First-principles data

* hydroxylated wurtzite ZnO(0001) (5.6 bridging OH/nm²), surface O atom (bonded to H and Zn, and to Ti of the adsorbate; 0.7 Å above the adsorbate-free surface's top heavy atom) beside the adsorbed product of the step O-H* + Ti(OiPr)4 → O-Ti(OiPr)3* + iPrOH, 0.92 nm⁻² coverage: HSE06 ΔSCF on r2SCAN+rVV10 geometries (remark: its lab check passed, but had no case like this; the slab has an unscreened polarization field; the slab's own field lowers the top's lines by roughly 0.2 eV against the substrate's; the product may have lower forms) core-level O 1s binding energy (from the vacuum level of the adsorbate-free surface, calibrated to one measured line) 533.95 eV, core-level O 1s binding-energy shift (relative to the substrate's own line) 0.84 eV
* hydroxylated rutile SnO2(110), with 4.7 terminal OH and 4.7 bridging OH per nm², surface O atom (bonded to 2 Sn, and to Ga of the adsorbate; 0.7 Å below the adsorbate-free surface's top heavy atom) beside the adsorbed product of the step O-GaMe2* + H2O → O-GaMe(OH)* + CH4 (earlier: GaMe3 binds at O-H and loses Me as CH4), coverage 0.78 per nm²: HSE06 ΔSCF on r2SCAN+rVV10 geometries (remark: its lab check passed, but had no case like this; the product may have lower forms) core-level O 1s binding energy (from the vacuum level of the adsorbate-free surface, calibrated to one measured line) 536.21 eV, core-level O 1s binding-energy shift (relative to the substrate's own line) 0.18 eV
* hydroxylated monoclinic ZrO2 (-111) facet with 4.5 μ-OH groups per nm², surface O atom (bonded to Zr, and to Hf of the adsorbate; 0.6 Å above the adsorbate-free surface's top heavy atom) beside the adsorbed product of the step O-H* + O-Hf(NEtMe)3* → (O)2Hf(NEtMe)2* + HNEtMe (earlier: Hf(NEtMe)4 binds at O-H and loses NEtMe as HNEtMe), 0.75 nm⁻² coverage: HSE06 ΔSCF on r2SCAN+rVV10 geometries (remark: its lab check passed, but had no case like this; the product may have lower forms) core-level O 1s binding energy (from the vacuum level of the adsorbate-free surface, calibrated to one measured line) 533.51 eV, core-level O 1s binding-energy shift (relative to the substrate's own line) -1.12 eV
* pristine α-Al2O3(0001), surface O atom (bonded to Al, and to W of the adsorbate; 0.8 Å above the adsorbate-free surface's top heavy atom) beside intact adsorbed WOCl4, 0.73 nm⁻² coverage: PBEsol ΔSCF on r2SCAN+rVV10 geometries (remark: its lab check passed, but had no case like this; partly dissociated, with a bond stretched by over 18%; at best metastable, as a reacted form is lower; a bond of the surface opens; less sure, as electrons probably drifted into a level that the hole pulls down) core-level O 1s binding energy (from the vacuum level of the adsorbate-free surface, calibrated to one measured line) 537.03 eV, core-level O 1s binding-energy shift (relative to the substrate's own line) 1.57 eV
* amorphous InGaZnO4 with a surface OH density of 6.9 nm⁻², O atom (in C7H12NOZr; bonded to H and Zr) of the adsorbed product of the step O-Zr(C5H5)(NMe2)2* + H2O → O-Zr(C5H5)(NMe2)(OH)* + HNMe2 (earlier: ZrCp(NMe2)3 binds at O-H and loses NMe2 as HNMe2), 0.86 nm⁻² coverage: PBEsol ΔSCF on r2SCAN+rVV10 geometries (remark: its lab check passed, but had no case like this; one small patch, and a learned potential made the glass; the surface is metastable, as it has a lower form; the product may have lower forms) core-level O 1s binding energy (from the vacuum level of the adsorbate-free surface, calibrated to one measured line) 535.71 eV, core-level O 1s binding-energy shift (relative to the substrate's own line) 1.07 eV
* amorphous Ta2O5 with a surface OH density of 4.7 nm⁻², surface O atom (bonded to Ta, and to Zr of the adsorbate; accepting an H bond from O; 1.2 Å below the adsorbate-free surface's top heavy atom) beside the adsorbed product of the step O-H* + Zr(NMe2)4 → O-Zr(NMe2)3* + HNMe2, 0.79 nm⁻² coverage: PBEsol ΔSCF on r2SCAN+rVV10 geometries (remark: its lab check passed, but had no case like this; one small patch, and a learned potential made the glass; the surface is metastable, as it has a lower form; the product may have lower forms) core-level O 1s binding energy (from the vacuum level of the adsorbate-free surface, calibrated to one measured line) 534.74 eV, core-level O 1s binding-energy shift (relative to the substrate's own line) -0.60 eV
* bare r-TiO2(110) (rutile phase), surface O atom (bonded to H and 2 Ti; donating an H bond to S; level with the adsorbate-free surface's top heavy atom) beside the adsorbed product of the step H2S → SH* + H* (H2S dissociates at a bond to H), 0.87 nm⁻² coverage: HSE06 ΔSCF on r2SCAN+rVV10 geometries (remark: its lab check passed, but had no case like this; the product may have lower forms) core-level O 1s binding energy (from the vacuum level of the adsorbate-free surface, calibrated to one measured line) 536.98 eV, core-level O 1s binding-energy shift (relative to the substrate's own line) 0.83 eV
* dehydrated a-SiO2 surface carrying free OH groups (1.4 per nm²) alongside strained, exposed Si atoms, O atom (bonded to C and Si; one of 3 alike) of intact adsorbed Si(OEt)4, 0.69 nm⁻² coverage: PBEsol ΔSCF on r2SCAN+rVV10 geometries (remark: its lab check passed, but had no case like this; one small patch, and a learned potential made the glass; the surface is metastable, as it has a lower form; at best metastable, as a reacted form is lower) core-level O 1s binding energy (from the vacuum level of the adsorbate-free surface, calibrated to one measured line) 538.77 eV, core-level O 1s binding-energy shift (relative to the substrate's own line) 0.59 eV
* bare In0.5Ga0.5As (110) substrate, O atom (in OH; bonded to H, and to Ga of the surface; accepting an H bond from O) of reacted H2O2 (split into OH (on As) and OH (on Ga)), 0.69 nm⁻² coverage: PBEsol ΔSCF on r2SCAN+rVV10 geometries (remark: its lab check passed, but had no case like this; the alloy is an ordered stand-in; other products may be lower) core-level O 1s binding energy (from the vacuum level of the adsorbate-free surface, calibrated to one measured line) 535.72 eV
* clean β-Si3N4(0001) surface, O atom (in C5HF6O2; bonded to C, and to Si of the surface; one of 2 alike) of reacted hexafluoroacetylacetone (enol) (split into C5HF6O2 (on N and Si) and H (on N)), 0.67 nm⁻² coverage: PBEsol ΔSCF on r2SCAN+rVV10 geometries (remark: its lab check passed, but had no case like this; the surface is metastable, as it has a lower form; other products may be lower) core-level O 1s binding energy (from the vacuum level of the adsorbate-free surface, calibrated to one measured line) 537.73 eV
* Co(0001) (clean surface), O atom (bonded to C, and to 2 Co of the surface) of intact adsorbed tricarbonyl(1,3-cyclohexadiene)ruthenium, 1.19 nm⁻² coverage: PBEsol ΔSCF on r2SCAN+rVV10 geometries (remark: its lab check passed, but had no case like this) core-level O 1s binding energy (from the Fermi level, calibrated to one measured line) 531.64 eV
* orthorhombic-phase Hf0.5Zr0.5O2 layer contacted on both sides by tungsten (001), O atom (bonded to 2 Hf at 2.09 to 2.10 Å and 2 Zr at 2.16 to 2.49 Å; 2.4 Å from the defect's centre; 3.5 Å into the orthorhombic Hf0.5Zr0.5O2 from the electrode's outer plane that the polarization points towards) at an O vacancy (4.1 Å into the orthorhombic Hf0.5Zr0.5O2 from the electrode's outer plane that the polarization points towards) in a stack: r2SCAN ΔSCF (remark: atoms' shifts narrowly missed their lab check; one small model of the interface; the oxide's binding energies are probably too high) core-level O 1s binding energy (from the Fermi level, calibrated to one measured line) 531.35 eV